Calculated properties

IrGaS (Pmn21); PET-OMat-S (machine-learned potential) (remark: without LO-TO splitting); maximum zone-center phonon frequency (no LO-TO splitting) 417 cm-1
CoPdAs (F-43m), in the RuPdAs lattice; PBEsol (remark: without LO-TO splitting); maximum zone-center phonon frequency (no LO-TO splitting) 209 cm-1
PdAuCoSn2 (P3m1); PBEsol (remark: without LO-TO splitting); maximum zone-center phonon frequency (no LO-TO splitting) 218 cm-1
CaPdSn (P4/nmm), in the CaNiSn lattice; PBEsol (remark: without LO-TO splitting); maximum zone-center phonon frequency (no LO-TO splitting) 217 cm-1